- CuNSr [P4_2/mmc]: DFT-PBEsol (remark: without LO-TO splitting) highest zone-center phonon frequency 649 cm-1
- MgLa2O4 [Imma]: BEEF-vdW (remark: doubtful) hole mass (harmonic mean over directions) 1.348 m_e
- Cs2H4Mg [I4/mmm], +2.4% isotropic strain within the (100) plane: DFT-PBEsol computed band gap 2.79 eV
- Cl2Cs2F2Pb [I4/mmm]: DFT-PBEsol static dielectric constant 13.0
- zinc metagermanate [P-1]: HISS computed band gap 5.26 eV
- HfS3Se5V3 [Pm], in the HfPt3S3Se5 lattice: r2SCAN+D3(BJ) mean distance to the nearest neighbour 2.454 Å, mean distance from the V site to its 6 nearest neighbours 2.505 Å
- YIn2ScO6 [P1]: DFT-r2SCAN (remark: without LO-TO splitting) highest zone-center phonon frequency 658 cm-1
- BaIn2AgZn [I4mm]: DFT-r2SCAN (remark: without LO-TO splitting) highest zone-center phonon frequency 143 cm-1
- Re3S4Se4Ta [P3m1]: DFT (LDA) (remark: doubtful: it includes the strain energy of another functional's geometry) formation energy -0.41 eV/atom
- Ag2S3 [Fdd2]: DFT-PBEsol (remark: without LO-TO splitting) highest zone-center phonon frequency 440 cm-1
- GaGeMn2 [I4mm]: r2SCAN+rVV10 net magnetic moment 1.66 μB/atom
- SSe3TiW [P3m1]: r2SCAN+rVV10 lowest optical phonon at the zone centre (negative if imaginary) 28.32 cm⁻¹